Calculated properties

Crystal  Case  Method  Remark  Integrated IR absorption intensity per cell, summed over both in-plane polarisations [km/mol]
otherwise H-covered Si(110)  band of the Si-Cl stretch of Cl bonded to Si (mixed with the motion of the slab's own bonds; one mode per cell) at the reacting site before the step Cl* + H* → HCl(g) (at two bonded surface atoms (Si-Cl and Si-H)), 1.3 nm² cell  GGA-PBEsol  not checked against measurements; rough, from few k-points  62